Crystal & Space group & Functional & Result \\
\hline
WMoSi2C4 & #156 & r2SCAN & volume per atom 11 Å^3/atom \\
GaAl3N2Bi2 & #35 & r2SCAN & density of states within about 0.2 eV of the Fermi energy 0.209 states/eV per atom \\